Calculated properties

2H-WSSe, isolated sheet, number of layers: 1 by PBE+D3(BJ) (remark: doubtful) -> ionization potential 5.03 eV